tetragonal zinc cyanamide (space group No. 122), H in an interstitial position (H$_{\mathrm{i}}$), in the growth that favours it most by r2SCAN with HSE06 band edges → formation energy with Fermi level in mid gap 1.73 eV
tetragonal zircon BVO (space group No. 141), antisite Bi on the vanadium sublattice (Bi$_{\mathrm{V}}$) by r2SCAN with HSE06 band edges (remark: further charges may be stable) → transition level above valence band (+3/+1) 0.50 eV, transition level below conduction band (+3/+1) 3.24 eV, transition level above valence band (+1/0) 0.61 eV, transition level below conduction band (+1/0) 3.13 eV, transition level above valence band (0/-2) 1.84 eV, transition level below conduction band (0/-2) 1.90 eV